Simulation summary

* HfMoVN3 (space group Imm2): r2SCAN meta-GGA density of states within about 0.2 eV of the Fermi level 0.503 states/eV per atom
* CuIn (space group P63/mmc, no. 194): r2SCAN meta-GGA density of states within about 0.2 eV of the Fermi level 0.426 states/eV per atom, mean Fermi velocity 10.63 10⁵ m/s
* W2Si (space group I4/mcm, no. 140): r2SCAN meta-GGA density of states within about 0.2 eV of the Fermi level 0.562 states/eV per atom
* MgCo3Al2 (space group P4/mmm): DFT-LDA density of states within about 0.2 eV of the Fermi level 0.441 states/eV per atom
* SnCu2Te3 (space group Imm2, no. 44), +1.6% biaxial strain in the (001) plane: r2SCAN-L density of states within about 0.2 eV of the Fermi level 0.120 states/eV per atom
* SrAlF6 (space group Fm-3m): mBEEF density of states within about 0.2 eV of the Fermi level 1.708 states/eV per atom
* BaAg2Sn2 (space group I4/mmm): r2SCAN-L density of states within about 0.2 eV of the Fermi level 0.376 states/eV per atom
* NiIrBa2 (space group R3m, no. 160): optB88-vdW density of states within about 0.2 eV of the Fermi level 0.754 states/eV per atom, mean Fermi velocity 2.567 10⁵ m/s, largest spin moment on one atom 0.000 μB
* CuCa4 (space group Pm-3m, no. 221): HSE06 hybrid DFT density of states within about 0.2 eV of the Fermi level 0.823 states/eV per atom
* Pd2LaBaSb2 (space group P-3m1, no. 164): PBEsol+U density of states within about 0.2 eV of the Fermi level 0.426 states/eV per atom
* AgIrCaBaN (space group Imma, no. 74), -0.5% biaxial strain in the (001) plane: r2SCAN+SOC density of states within about 0.2 eV of the Fermi level 0.432 states/eV per atom
* Zn2Pb2Bi3As (space group C2): SG4 density of states within about 0.2 eV of the Fermi level 0.196 states/eV per atom